DFT results

formula  system  theory  strain energy E$_s$ [meV atom⁻¹]  ⟨σ$_∥$⟩ (tension positive) [GPa]
6H-SiC  +1% biaxial strain parallel to (10-10)  PBEsol  3.472  5.300